First-principles data

low cristobalite (silica), (001)-oriented surface, 7.1 Å film by DFT-PBE => ionization potential 8.1 eV [experiment: SiO2 (amorphous): ionisation energy 9.4 eV]
cubic PdAl2(111) slab (Fm-3m, cubic), 17.2 Å film by LDA (VWN) => density of states within about 0.2 eV of the Fermi level 0.394 states/eV per atom
trigonal ordered MgS0.875Se0.125 (P3m1, trigonal) by PBE0 => calculated widest gap near the Fermi level 4.514 eV, calculated gap between filled and empty levels 4.514 eV
trigonal Sb3In2(10-11) slab (P-3m1, trigonal), 10.7 Å film by AM05 => work function 4.3 eV
trigonal ordered Sn0.25Si0.25Ge0.5(11-20) slab (P3m1, trigonal), 8.2 Å film, hydrogen-capped by DFT-PBE => ionization potential 4.8 eV
arsenic triselenide, neutral Se vacancy (site 1 of 2) in a sheet, 30-atom cell, As-rich by DFT-PBEsol => formation energy 0.7 eV
orthorhombic In2GaP2As(010) slab (Imm2, orthorhombic), 18.3 Å film by HSE06@PBE => ionization potential 5.3 eV
CdCl2-type cobalt chloride (R-3m, rhombohedral), atomically thin sheet, 4 layers by rev-vdW-DF2 => ionization potential 6.4 eV
MnCdV2O7 (C2) by LDA+U => volume 13 Å³/atom
monoclinic SiGe2N4 (P2_1/m, monoclinic), Sb on the Si site, 1 in 4 by DFT-PBE => lattice constant a 8.010 Å, lattice constant b 3.123 Å, lattice constant c 8.105 Å, mean distance from the doped site to its 4 nearest neighbours 2.059 Å, change in volume per atom 4.182 %
tetragonal ordered AlSb0.5As0.5 (P-4m2, tetragonal) by DFT-PBE => energy of mixing from AlSb and AlAs in the F-43m structure 32.68 meV/atom
A-type lanthanum oxide, neutral La vacancy, 30-atom cell by DFT-PBEsol => net spin moment of the cell 3 μB, largest spin moment on one atom 0.177 μB
trigonal In2AlP3(11-20) slab (P3m1, trigonal), 8.2 Å film by DFT-HSE06 => calculated smallest direct gap 2.322 eV
cadmium selenide, (110) surface slab, about 9 Å thick, with S for the outermost Se by HSE06@PBE => electron affinity 4.2 eV
monoclinic Cs3KPb2O6 (Pm, monoclinic) by DFT-PBEsol => mean distance from Cs to its 5 nearest neighbours 3.072 Å, mean distance from K to its 5 nearest neighbours 2.819 Å
In2GaAs3 (I-4m2), (100) surface, 4.2 Å film by DFT-PBE (remark: doubtful: it includes the strain energy of another functional's geometry) => surface energy 0.4 J/m2
MAX-phase Ti2GaC, Zn on the Ga site, 1 in 8 by DFT-PBEsol => lattice constant a 3.043 Å, lattice constant c 13.34 Å, mean distance from the doped site to its 12 nearest neighbours 2.928 Å, change in volume per atom 0.116 %
tetragonal Ti3HfCN3 (P4/mmm, tetragonal), neutral C vacancy, 32-atom cell by DFT-PBE => mean outward shift of the defect site's first shell of neighbours 0.081 Å, largest shift of a host atom 0.106 Å
tetragonal Sr2CuO4(001) slab (I4/mmm, tetragonal), 12.2 Å film by DFT-r2SCAN => mean distance to the nearest neighbour 2.096 Å, distance between the film's outermost nuclei 9.996 Å, shortest distance between two atoms 1.919 Å
trigonal ordered Si0.5Sn0.25Ge0.25 (P31m, trigonal) by r2SCAN+rVV10 => volume 24 Å³/atom
monoclinic MoReS4 (C2/m, monoclinic) by r2SCAN+D3(BJ) => mean spacing of the layers 6.130 Å
monoclinic In4N3BrCl2 (Cm, monoclinic) by PBE0@PBE => calculated band gap 1.1 eV
wurtzite boron nitride, C on the N site, 1 in 36 by r2SCAN+rVV10 => calculated widest gap near the Fermi level 5.277 eV, calculated gap between filled and empty levels 0.000 eV [experiment: undoped BN (phase not stated): band gap 6.4 eV (300 K, indirect)]
Hf3ZrC2N2 (Pm) by DFT (LDA) => density of states within about 0.4 eV of the Fermi level 0.223 states/eV per atom